Formula	System	Functional	Remark	E_seg relative to the same defect in bulk CoSi (negative = bound) [eV]
diffusion of the Co self-interstitial along the coincidence interface of B20 CoSi(001) with two sheets of graphene	graphene strained by 0.8% and -3% to fit a 4:15 surface-cell match at 15° rotation	RPBE+D4	the same calculation in r2SCAN missed its lab check; an idealized interface; its dispersion energy is unsure; not relaxed in its magnetic state; the interface was relaxed in a higher electronic state	-4.35
diffusion of the Co vacancy along the coincidence interface of B20 CoSi(001) with TiN(001)	4:9 surface unit cells, twist angle 0°, in-plane strain in TiN of -2.4% and -2.4%	DFT-r2SCAN	this method missed its lab check; an idealized interface; the host has moments that may be an artifact; not relaxed in its magnetic state; the interface was relaxed in a higher electronic state	-0.15